At the r2SCAN molecular dynamics level, a primary knock-on oxygen atom in GaInO₄Zn (layered Ga/Zn-ordered phase, axes b < a < c, first shell 1 Ga and 3 In, N = 182, 0 K, initial velocity along [-0.05 1 0.05], 39° from the nearest neighbour bond, O atom 3.3 Å along the track at 0.5 Å impact parameter, one trajectory, recoil energy 15.7 eV) (remark: may be off, as a trajectory didn't conserve energy well) shows a time of the highest potential energy of 113.0 fs, a distance of the struck atom from its site (at the highest potential energy) of 4.07 Å, a closest Ga-Ga approach in the cell of 2.87 Å, a closest Ga-In approach in the cell of 3.15 Å, a closest Ga-O approach in the cell of 1.66 Å and a closest Ga-Zn approach in the cell of 2.86 Å.